Relaxed structures from a DFT study of an ordered alloy with Zr on 1 of 16 W sites in W (Im-3m); neutral W15Zr cell of symmetry Pm-3m, in tension along [100]

They can include metastable forms, forms that only their symmetry keeps from distorting, and reference structures, such as a clean host or a free molecule. Many lattices were held, and may come from another functional.

The crystal with its guest (W15Zr), relaxed in r2SCAN with the lattice free:
{"group": "Pm-3m", "cell": {"a": 6.367}, "sites": [["W", "1b", 0.5, 0.5, 0.5], ["W", "3c", 0, 0.5, 0.5], ["W", "3d", 0, 0, 0.5], ["W", "8g", 0.2528, 0.2528, 0.2528], ["Zr", "1a", 0, 0, 0]]}

The crystal with its guest (W15Zr), relaxed in r2SCAN with its tensile strain held at 1% and its other strains free:
{"group": "P4/mmm", "cell": {"a": 6.351, "c": 6.431}, "sites": [["W", "1b", 0, 0, 0.5], ["W", "1c", 0.5, 0.5, 0], ["W", "1d", 0.5, 0.5, 0.5], ["W", "2e", 0, 0.5, 0.5], ["W", "2f", 0, 0.5, 0], ["W", "8r", 0.2527, 0.2527, 0.253], ["Zr", "1a", 0, 0, 0]]}

The crystal with its guest (W15Zr), relaxed in r2SCAN with its tensile strain held at 2.5% and its other strains free:
{"group": "P4/mmm", "cell": {"a": 6.326, "c": 6.526}, "sites": [["W", "1b", 0, 0, 0.5], ["W", "1c", 0.5, 0.5, 0], ["W", "1d", 0.5, 0.5, 0.5], ["W", "2e", 0, 0.5, 0.5], ["W", "2f", 0, 0.5, 0], ["W", "8r", 0.2527, 0.2527, 0.2532], ["Zr", "1a", 0, 0, 0]]}

The crystal with its guest (W15Zr), relaxed in r2SCAN with its tensile strain held at 5% and its other strains free:
{"group": "P4/mmm", "cell": {"a": 6.286, "c": 6.685}, "sites": [["W", "1b", 0, 0, 0.5], ["W", "1c", 0.5, 0.5, 0], ["W", "1d", 0.5, 0.5, 0.5], ["W", "2e", 0, 0.5, 0.5], ["W", "2f", 0, 0.5, 0], ["W", "8r", 0.2527, 0.2527, 0.2539], ["Zr", "1a", 0, 0, 0]]}

The crystal with its guest (W15Zr), relaxed in r2SCAN with its tensile strain held at 7.5% and its other strains free:
{"group": "P4/mmm", "cell": {"a": 6.243, "c": 6.844}, "sites": [["W", "1b", 0, 0, 0.5], ["W", "1c", 0.5, 0.5, 0], ["W", "1d", 0.5, 0.5, 0.5], ["W", "2e", 0, 0.5, 0.5], ["W", "2f", 0, 0.5, 0], ["W", "8r", 0.2527, 0.2527, 0.2545], ["Zr", "1a", 0, 0, 0]]}

The crystal with its guest (W15Zr), relaxed in r2SCAN with its tensile strain held at 10% and its other strains free:
{"group": "P4/mmm", "cell": {"a": 6.195, "c": 7.004}, "sites": [["W", "1b", 0, 0, 0.5], ["W", "1c", 0.5, 0.5, 0], ["W", "1d", 0.5, 0.5, 0.5], ["W", "2e", 0, 0.5, 0.5], ["W", "2f", 0, 0.5, 0], ["W", "8r", 0.2526, 0.2526, 0.2555], ["Zr", "1a", 0, 0, 0]]}

The crystal with its guest (W15Zr), relaxed in r2SCAN with its tensile strain held at 12.5% and its other strains free:
{"group": "P4/mmm", "cell": {"a": 6.149, "c": 7.163}, "sites": [["W", "1b", 0, 0, 0.5], ["W", "1c", 0.5, 0.5, 0], ["W", "1d", 0.5, 0.5, 0.5], ["W", "2e", 0, 0.5, 0.5], ["W", "2f", 0, 0.5, 0], ["W", "8r", 0.2524, 0.2524, 0.2571], ["Zr", "1a", 0, 0, 0]]}

The crystal with its guest (W15Zr), relaxed in r2SCAN with its tensile strain held at 17.5% and its other strains free:
{"group": "P4/mmm", "cell": {"a": 6.043, "c": 7.481}, "sites": [["W", "1b", 0, 0, 0.5], ["W", "1c", 0.5, 0.5, 0], ["W", "1d", 0.5, 0.5, 0.5], ["W", "2e", 0, 0.5, 0.5], ["W", "2f", 0, 0.5, 0], ["W", "8r", 0.2525, 0.2525, 0.2627], ["Zr", "1a", 0, 0, 0]]}

The crystal with its guest (W15Zr), relaxed in r2SCAN with its tensile strain held at 20% and its other strains free:
{"group": "P4/mmm", "cell": {"a": 5.988, "c": 7.64}, "sites": [["W", "1b", 0, 0, 0.5], ["W", "1c", 0.5, 0.5, 0], ["W", "1d", 0.5, 0.5, 0.5], ["W", "2e", 0, 0.5, 0.5], ["W", "2f", 0, 0.5, 0], ["W", "8r", 0.2526, 0.2526, 0.266], ["Zr", "1a", 0, 0, 0]]}

The crystal with its guest (W15Zr), relaxed in r2SCAN with its tensile strain held at 15% and its other strains free:
{"group": "P4/mmm", "cell": {"a": 6.097, "c": 7.322}, "sites": [["W", "1b", 0, 0, 0.5], ["W", "1c", 0.5, 0.5, 0], ["W", "1d", 0.5, 0.5, 0.5], ["W", "2e", 0, 0.5, 0.5], ["W", "2f", 0, 0.5, 0], ["W", "8r", 0.2525, 0.2525, 0.2599], ["Zr", "1a", 0, 0, 0]]}

The crystal with its guest (W15Zr), relaxed in PBEsol with the lattice free:
{"group": "Pm-3m", "cell": {"a": 6.338}, "sites": [["W", "1b", 0.5, 0.5, 0.5], ["W", "3c", 0, 0.5, 0.5], ["W", "3d", 0, 0, 0.5], ["W", "8g", 0.2525, 0.2525, 0.2525], ["Zr", "1a", 0, 0, 0]]}

The crystal with its guest (W15Zr), relaxed in PBEsol with its tensile strain held at 1% and its other strains free:
{"group": "P4/mmm", "cell": {"a": 6.321, "c": 6.401}, "sites": [["W", "1b", 0, 0, 0.5], ["W", "1c", 0.5, 0.5, 0], ["W", "1d", 0.5, 0.5, 0.5], ["W", "2e", 0, 0.5, 0.5], ["W", "2f", 0, 0.5, 0], ["W", "8r", 0.2524, 0.2524, 0.2526], ["Zr", "1a", 0, 0, 0]]}

The crystal with its guest (W15Zr), relaxed in PBEsol with its tensile strain held at 2.5% and its other strains free:
{"group": "P4/mmm", "cell": {"a": 6.297, "c": 6.496}, "sites": [["W", "1b", 0, 0, 0.5], ["W", "1c", 0.5, 0.5, 0], ["W", "1d", 0.5, 0.5, 0.5], ["W", "2e", 0, 0.5, 0.5], ["W", "2f", 0, 0.5, 0], ["W", "8r", 0.2524, 0.2524, 0.2529], ["Zr", "1a", 0, 0, 0]]}

The crystal with its guest (W15Zr), relaxed in PBEsol with its tensile strain held at 5% and its other strains free:
{"group": "P4/mmm", "cell": {"a": 6.254, "c": 6.655}, "sites": [["W", "1b", 0, 0, 0.5], ["W", "1c", 0.5, 0.5, 0], ["W", "1d", 0.5, 0.5, 0.5], ["W", "2e", 0, 0.5, 0.5], ["W", "2f", 0, 0.5, 0], ["W", "8r", 0.2524, 0.2524, 0.2535], ["Zr", "1a", 0, 0, 0]]}

The crystal with its guest (W15Zr), relaxed in PBEsol with its tensile strain held at 7.5% and its other strains free:
{"group": "P4/mmm", "cell": {"a": 6.211, "c": 6.813}, "sites": [["W", "1b", 0, 0, 0.5], ["W", "1c", 0.5, 0.5, 0], ["W", "1d", 0.5, 0.5, 0.5], ["W", "2e", 0, 0.5, 0.5], ["W", "2f", 0, 0.5, 0], ["W", "8r", 0.2524, 0.2524, 0.2542], ["Zr", "1a", 0, 0, 0]]}

The crystal with its guest (W15Zr), relaxed in PBEsol with its tensile strain held at 10% and its other strains free:
{"group": "P4/mmm", "cell": {"a": 6.162, "c": 6.972}, "sites": [["W", "1b", 0, 0, 0.5], ["W", "1c", 0.5, 0.5, 0], ["W", "1d", 0.5, 0.5, 0.5], ["W", "2e", 0, 0.5, 0.5], ["W", "2f", 0, 0.5, 0], ["W", "8r", 0.2524, 0.2524, 0.2552], ["Zr", "1a", 0, 0, 0]]}

The crystal with its guest (W15Zr), relaxed in PBEsol with its tensile strain held at 12.5% and its other strains free:
{"group": "P4/mmm", "cell": {"a": 6.112, "c": 7.13}, "sites": [["W", "1b", 0, 0, 0.5], ["W", "1c", 0.5, 0.5, 0], ["W", "1d", 0.5, 0.5, 0.5], ["W", "2e", 0, 0.5, 0.5], ["W", "2f", 0, 0.5, 0], ["W", "8r", 0.2523, 0.2523, 0.2573], ["Zr", "1a", 0, 0, 0]]}

The crystal with its guest (W15Zr), relaxed in PBEsol with its tensile strain held at 17.5% and its other strains free:
{"group": "P4/mmm", "cell": {"a": 6.008, "c": 7.447}, "sites": [["W", "1b", 0, 0, 0.5], ["W", "1c", 0.5, 0.5, 0], ["W", "1d", 0.5, 0.5, 0.5], ["W", "2e", 0, 0.5, 0.5], ["W", "2f", 0, 0.5, 0], ["W", "8r", 0.2524, 0.2524, 0.2626], ["Zr", "1a", 0, 0, 0]]}

The crystal with its guest (W15Zr), relaxed in PBEsol with its tensile strain held at 20% and its other strains free:
{"group": "P4/mmm", "cell": {"a": 5.947, "c": 7.605}, "sites": [["W", "1b", 0, 0, 0.5], ["W", "1c", 0.5, 0.5, 0], ["W", "1d", 0.5, 0.5, 0.5], ["W", "2e", 0, 0.5, 0.5], ["W", "2f", 0, 0.5, 0], ["W", "8r", 0.2527, 0.2527, 0.2649], ["Zr", "1a", 0, 0, 0]]}

The crystal with its guest (W15Zr), relaxed in PBEsol with its tensile strain held at 15% and its other strains free:
{"group": "P4/mmm", "cell": {"a": 6.06, "c": 7.288}, "sites": [["W", "1b", 0, 0, 0.5], ["W", "1c", 0.5, 0.5, 0], ["W", "1d", 0.5, 0.5, 0.5], ["W", "2e", 0, 0.5, 0.5], ["W", "2f", 0, 0.5, 0], ["W", "8r", 0.2523, 0.2523, 0.2601], ["Zr", "1a", 0, 0, 0]]}

The crystal with its guest (W15Zr), relaxed in RPBE with the lattice free:
{"group": "Pm-3m", "cell": {"a": 6.425}, "sites": [["W", "1b", 0.5, 0.5, 0.5], ["W", "3c", 0, 0.5, 0.5], ["W", "3d", 0, 0, 0.5], ["W", "8g", 0.2527, 0.2527, 0.2527], ["Zr", "1a", 0, 0, 0]]}

The crystal with its guest (W15Zr), relaxed in RPBE with its tensile strain held at 1% and its other strains free:
{"group": "P4/mmm", "cell": {"a": 6.408, "c": 6.489}, "sites": [["W", "1b", 0, 0, 0.5], ["W", "1c", 0.5, 0.5, 0], ["W", "1d", 0.5, 0.5, 0.5], ["W", "2e", 0, 0.5, 0.5], ["W", "2f", 0, 0.5, 0], ["W", "8r", 0.2527, 0.2527, 0.2529], ["Zr", "1a", 0, 0, 0]]}

The crystal with its guest (W15Zr), relaxed in RPBE with its tensile strain held at 2.5% and its other strains free:
{"group": "P4/mmm", "cell": {"a": 6.383, "c": 6.586}, "sites": [["W", "1b", 0, 0, 0.5], ["W", "1c", 0.5, 0.5, 0], ["W", "1d", 0.5, 0.5, 0.5], ["W", "2e", 0, 0.5, 0.5], ["W", "2f", 0, 0.5, 0], ["W", "8r", 0.2526, 0.2526, 0.2532], ["Zr", "1a", 0, 0, 0]]}

The crystal with its guest (W15Zr), relaxed in RPBE with its tensile strain held at 5% and its other strains free:
{"group": "P4/mmm", "cell": {"a": 6.341, "c": 6.746}, "sites": [["W", "1b", 0, 0, 0.5], ["W", "1c", 0.5, 0.5, 0], ["W", "1d", 0.5, 0.5, 0.5], ["W", "2e", 0, 0.5, 0.5], ["W", "2f", 0, 0.5, 0], ["W", "8r", 0.2526, 0.2526, 0.2538], ["Zr", "1a", 0, 0, 0]]}

The crystal with its guest (W15Zr), relaxed in RPBE with its tensile strain held at 7.5% and its other strains free:
{"group": "P4/mmm", "cell": {"a": 6.297, "c": 6.907}, "sites": [["W", "1b", 0, 0, 0.5], ["W", "1c", 0.5, 0.5, 0], ["W", "1d", 0.5, 0.5, 0.5], ["W", "2e", 0, 0.5, 0.5], ["W", "2f", 0, 0.5, 0], ["W", "8r", 0.2526, 0.2526, 0.2545], ["Zr", "1a", 0, 0, 0]]}

The crystal with its guest (W15Zr), relaxed in RPBE with its tensile strain held at 10% and its other strains free:
{"group": "P4/mmm", "cell": {"a": 6.247, "c": 7.067}, "sites": [["W", "1b", 0, 0, 0.5], ["W", "1c", 0.5, 0.5, 0], ["W", "1d", 0.5, 0.5, 0.5], ["W", "2e", 0, 0.5, 0.5], ["W", "2f", 0, 0.5, 0], ["W", "8r", 0.2525, 0.2525, 0.2555], ["Zr", "1a", 0, 0, 0]]}

The crystal with its guest (W15Zr), relaxed in RPBE with its tensile strain held at 12.5% and its other strains free:
{"group": "P4/mmm", "cell": {"a": 6.198, "c": 7.228}, "sites": [["W", "1b", 0, 0, 0.5], ["W", "1c", 0.5, 0.5, 0], ["W", "1d", 0.5, 0.5, 0.5], ["W", "2e", 0, 0.5, 0.5], ["W", "2f", 0, 0.5, 0], ["W", "8r", 0.2523, 0.2523, 0.2572], ["Zr", "1a", 0, 0, 0]]}

The crystal with its guest (W15Zr), relaxed in RPBE with its tensile strain held at 17.5% and its other strains free:
{"group": "P4/mmm", "cell": {"a": 6.09, "c": 7.549}, "sites": [["W", "1b", 0, 0, 0.5], ["W", "1c", 0.5, 0.5, 0], ["W", "1d", 0.5, 0.5, 0.5], ["W", "2e", 0, 0.5, 0.5], ["W", "2f", 0, 0.5, 0], ["W", "8r", 0.2525, 0.2525, 0.2633], ["Zr", "1a", 0, 0, 0]]}

The crystal with its guest (W15Zr), relaxed in RPBE with its tensile strain held at 15% and its other strains free:
{"group": "P4/mmm", "cell": {"a": 6.146, "c": 7.389}, "sites": [["W", "1b", 0, 0, 0.5], ["W", "1c", 0.5, 0.5, 0], ["W", "1d", 0.5, 0.5, 0.5], ["W", "2e", 0, 0.5, 0.5], ["W", "2f", 0, 0.5, 0], ["W", "8r", 0.2524, 0.2524, 0.2603], ["Zr", "1a", 0, 0, 0]]}
